Simulation summary

* CH3NC(CH3)NCH2_ads → CH3NC(CH3)N_ads + CH2_ads on ScSi(010) (Sc/Si-term., c < a < b): r2SCAN+rVV10//rev-vdW-DF2 (remark: the same calculation in rev-vdW-DF2 missed its lab check) intrinsic activation energy of the surface step, from the adsorbed reactant 1.41 eV, transition-state level on the energy profile, with the gas-phase reactant as zero -2.11 eV
* AlSb(110) surface without adsorbates, reaction PH3(g) → PH2* + H* (dissociative adsorption; PH2 goes to the Al atom and H to the Sb atom) at two bonded surface atoms (bare Al and bare Sb), 1.61 nm² slab cell: ωB97M-V//r2SCAN+rVV10 (remark: not checked against measurements) E_ads before reaction (negative = bound) -0.96 eV, energy of reaction, from isolated reactants to product -0.20 eV, E(product, best site found) − E(separated reactants) -0.57 eV
* interstitially incorporated O close to where the HfO2/SiO2 stack meets a strained Si0.75Ge0.25(001) layer pseudomorphic to Si, 0.0 Å into the Si0.75Ge0.25 from interface 1, the upper (001) face of Si0.75Ge0.25 against SiO2, bonded to 2 Si at charge 0, bonded to 2 Si at charge -2: HSE06 (remark: one site in one model; one charge is only metastable; its rebonding leaves an atom further out short of a bond; not converged with the cell's size; this method missed its lab check; includes rebonding) ε_vert(-1→-2) − E_VBM(Si0.75Ge0.25) 1.31 eV, reorganization energy in the final charge state, q = -1 → -2 0.29 eV, 1D configuration coordinate offset ΔQ, charge states -1/-2 10.5 amu^½ Å
* C [Fd-3m], Cd on C's site, charge 0, spin 1, about C3v symmetry, nucleus: C with 4 C at 1.50 to 1.57 Å, 1.5 Å from the atom with the most spin, mean of 6 alike: r2SCAN on HSE06 geometries (remark: in a test radical the isotropic part was over 25% off the all-electron value) isotropic ¹³C hyperfine coupling constant -7.21 MHz, dipolar part of the ¹³C hyperfine interaction, (A∥ − A_iso)/2 0.97 MHz
* Co(PF3)3* fragmentation step giving Co(PF3)2* + PF3* on an Co(0001) slab: harmonic transition-state theory on optB88-vdW//rev-vdW-DF2 (remark: the same calculation in rev-vdW-DF2 missed its lab check on barriers; a bond is so stretched that an adsorbate may be little more than its pieces; a ligand is bound by another atom than usual) base-10 logarithm of the forward reaction rate constant in s⁻¹ at 200 °C 8.4, base-10 logarithm of the forward reaction rate constant in s⁻¹ at 300 °C 9.1, base-10 logarithm of the forward reaction rate constant in s⁻¹ at 400 °C 9.6, log10(k_rev/s⁻¹) at 300 °C, per site at unit coverages 7.6
* amorphous ternary oxide containing indium and zinc in a mole ratio of 1 to 3, O atom (neighbours In at 2.11 Å (which has 5 O), In at 2.12 Å (6 O), In at 2.13 Å (3 O); 2.67 Å from the defect) at an O vacancy holding one H (charge -1; as H on metal; the missing O was bonded to 2 In and 2 Zn; nearest metals Zn at 2.1 Å, In at 2.2 Å, In at 2.3 Å, Zn at 2.8 Å and Zn at 3.0 Å): HSE06 ΔSCF on r2SCAN geometries (remark: not checked against measurements; a learned potential made the glass; it may ionize in a larger cell; metals trap two of the electrons, and in HSE06 such forms are almost never as stable as charge +1; without the cell's charged background, about 0.2 eV higher per unit of positive charge) O 1s core-level shift (CLS) from the mean O binding energy in the pristine film -0.28 eV
* wurtzite-type Al0.67Sc0.33N doped with hafnium on 8.33% of the cation sites and carbon on 8.33% of the anion sites, relaxed lattice parameters and positions (zero stress), one Al28Sc16Hf4C4N44 SQS, no configurational averaging: LDA (remark: the same calculation in r2SCAN+rVV10 missed its lab check) thickness-mode electromechanical coupling coefficient kt² 33.0 %
* ferroelectric orthorhombic HfO2, defect pair of a tantalum-for-hafnium substitution and the hydrogen interstitial, charge -1, spin 1/2, about C1 symmetry, nucleus: O with 3 Hf at 2.05 to 2.14 Å and 1 Ta at 2.73 Å, 2.73 Å from the atom with the most spin: HSE06 (remark: the electron may be partly the host's own) ¹⁷O isotropic hyperfine coupling constant -9.86 MHz, anisotropic ¹⁷O hyperfine coupling constant b (A∥ = a + 2b) -0.94 MHz, electric quadrupole interaction constant eQV_zz/h of O-17 -1.12 MHz, electric field gradient asymmetry parameter 0.80, N↑ − N↓ in the atom's Voronoi cell 0.012 electrons, s contribution to the site's PAW-sphere spin magnetisation 0.001 electrons
* substrate-free (100) film of beta-Ga2O3 (C2/m) made up of 6 cationic layers, hkl for a, b, c = 12.2, 3.0, 5.8 Å, (2×1) lateral supercell, no adsorbates, 1 In_Ga in each 35 Å² surface cell, dopants mid-film: r2SCAN+rVV10 (remark: not checked against measurements) solution energy (taking up bixbyite In2O3 and giving off β-Ga2O3) 0.361 eV per In, magnitude of the change in the vacuum-level step ΔE_vac due to doping 0.15 eV
* hydroxylated rutile SnO2(110), with 4.7 terminal OH and 4.7 bridging OH per nm², ordered monolayer of the aminosilane C12H29NSi (O-H* + R-SiMe2(NMe2) → O-SiMe2R* + HNMe2, R = octyl), 2-molecule cell, 3.11 molecules/nm²: rev-vdW-DF2 (remark: this kind of calculation missed its lab check; sensitive to the slab's thickness; such changes were mostly too negative) WF shift vs. uncoated substrate (flat-band vacuum-level step) -0.39 eV
* an As dangling bond (backed by three Ga) with added Cl near the interface of HfO2 on GaAs(110), 1.1 Å into the GaAs from interface 2, the lower (110) face of GaAs against HfO2: HISS (remark: one site in one model; the site was built around H, so may be tight; a lower structure may be missing; the passivant doesn't stay bonded at the defect; the defect moves or rebonds away from this site; its depth differs with its charge; not checked against measurements) binding energy of Cl relative to a free Cl atom (positive if bound), charge state -1 before and after binding 2.80 eV, binding energy relative to an isolated Cl atom (positive if bound) with the Fermi level at the valence band maximum of GaAs 2.47 eV, energy released on binding a free Cl atom with the Fermi level in the middle of the GaAs band gap 2.93 eV, Cl removal energy referenced to the free atom at EF = Ev + Eg of GaAs (positive if bound) 3.74 eV
* monoclinic HfO2(001) slab supported on non-crystalline SiO2, Si atom (bonded to 3 O at 1.61 to 1.65 Å and 1 Si at 2.37 Å; 1.4 Å from the defect's centre; 4.2 Å into the amorphous SiO2 from the interface) at an O vacancy (charge 0; 4.6 Å into the amorphous SiO2 from the interface) in a stack: PBEsol ΔSCF on HSE06 geometries (remark: atoms' shifts narrowly missed their lab check; one small model of the interface; the frozen core made Si's shifts 12% too large in test molecules) Si 2p BE shift vs. the same atom without the defect -0.66 eV, initial-state contribution to the Si 2p core-level shift relative to the same atom without the defect -0.25 eV, final-state term of ΔEB(Si 2p) relative to the same atom in the defect-free model -0.41 eV